First-principles data

Ag5Cu in P-3m1
functional: PET-MAD-S 1.6 (machine-learned potential)
lowest optical-branch frequency at the BZ center (negative for an imaginary mode): 38.52 cm^-1